Computed values

Q: What does transition-state theory on r²SCAN+rVV10 give for HfCl4 adsorbed on a full inhibitor layer of 1,3-diisopropylimidazol-2-ylidene (bound by IiPr + H* → C9H17N2*; 0.7 per nm²) on amorphous SiO2 with 4.1 OH per nm² (1.45 nm² cell, gas at 10 Pa) (remark: not checked against measurements; one patch of a glass that a learned potential made; the slab has a lower form; with estimated vibrations)?
A: The log₁₀ of the equilibrium fractional surface coverage of the undissociated molecule at 250 °C, reactions excluded is 0.0.

Q: What does transition-state theory on ωB97M-V//r²SCAN+rVV10 give for tricarbonyl(trimethylenemethane)ruthenium adsorbed on a full inhibitor layer of butylamine (bound by BuNH2 → C4H11N*; 1.7 per nm²), less one molecule per cell, on amorphous Si$_{3}$N$_{4}$ with surface densities of 4.3 NH$_{2}$ and 4.3 NH per nm² (1.16 nm² cell, gas at 10 Pa) (remark: not checked against measurements; one patch of a glass that a learned potential made; the slab has a lower form; with estimated vibrations)?
A: The log₁₀ of the equilibrium fractional surface coverage of the undissociated molecule at 250 °C, reactions excluded is -6.7.

Q: What does transition-state theory on r²SCAN+rVV10 give for bis(tert-butylimido)bis(dimethylamido)molybdenum adsorbed on a full inhibitor layer of acetylacetone (enol) (bound by Hacac → C5H7O2* + ½ H2; 2.7 per nm²), less one molecule per cell, on bare W(110) (1.48 nm² cell, gas at 10 Pa) (remark: not checked against measurements; the inhibitors move aside, over an unknown barrier; with estimated vibrations)?
A: The log₁₀ of the equilibrium fractional surface coverage of the undissociated molecule at 250 °C, reactions excluded is -10.2.